DFT (r2SCAN) predicts that the (001) facet of γ-manganese dioxide (C2/m, #12) (film thickness 10.5 Å) (remark: not the ground state) has a surface energy per unit area of 0.97 J/m2.